Calculations on an ordered substitutional alloy with As occupying 1/8 of the P sites in indium monophosphide (F-43m, No. 216) (electrically neutral F-43m cell of In8P7As, shear loading along [11-2] on (111), fully relaxed apart from the imposed shear) with DFT-r2SCAN yield a distance between the In-As neighbours that the load stretches most (at 0% shear strain) of 2.611 Å, a distance between the In-As neighbours that the load stretches most (at 1.4% shear strain) of 2.611 Å, a distance between the In-As neighbours that the load stretches most (at 3.5% shear strain) of 2.612 Å, a distance between the In-As neighbours that the load stretches most (at 7% shear strain) of 2.615 Å, a distance between the In-As neighbours that the load stretches most (at 10.5% shear strain) of 2.619 Å and a distance between the In-As neighbours that the load stretches most (at 14% shear strain) of 2.625 Å.